DFT results

formula & space group & system & theory & remark & me* [m0] & experimental value \\
\hline
rock-salt SrO & Fm-3m & - & HSE06 & - & 0.50 & electron mass = 0.77 m_e (polaron, Hall mobility) \\
VSnO₄ & P-42₁m & superlattice with a 2 + 2 repeat & r²SCAN & doubtful & 5.35 & - \\
delafossite copper aluminum oxide & R-3m & - & PBEsol & - & 0.69 & - \\
Ca₂Mg₄Se₃S₃ & P2/c & superlattice with a 2 + 2 repeat & SCAN & doubtful & 0.47 & - \\
MgCdZn2Se4 & Pmm2 & - & vdW-DF-C09 & - & 0.12 & - \\
CaMgTaN3 & C2 & - & r²SCAN & - & 0.58 & - \\
GaP & P42/mnm & - & PBEsol & - & 0.26 & GaP (F-43m): electron mass = 0.254 m_e (n-type, cyclotron mass, B along [100], pulsed-field cyclotron resonance) \\
LiBaCaCuO₄ & Pmm2 & superlattice with a 2 + 2 repeat & r²SCAN & - & 1.41 & - \\
Rb₂Pt₃Se₂S₂ & Fmm2 & superlattice with a 1 + 1 repeat & PBEsol & doubtful & 0.74 & - \\